1. Cs2SiSe4 (space group C2/m, no. 12): r2SCAN+rVV10 m*h,b 0.48 m₀, hole band mass in a direction inclined at 9° to [100] 3.5 m₀, mh* (9° from c*) 15 m₀
2. AuAlSe2 (space group C2): r2SCAN+rVV10 m*h,b 0.81 m₀, valence-band hole effective mass at an angle of 16° to c 3.9 m₀, hole effective mass at 16° from the normal to the bc plane 8.1 m₀
3. Li2AsHS4 (space group Pmn21, no. 31): DFT-r2SCAN m*h,b 1.0 m₀, a-axis hole effective mass 1.4 m₀, c-axis hole mass mh,c 3.3 m₀
4. Fr3Pt2O4 (space group Cmcm): DFT-r2SCAN c-axis hole mass mh,c 0.96 m₀, m*h,b 9.2 m₀, a-axis hole effective mass 19 m₀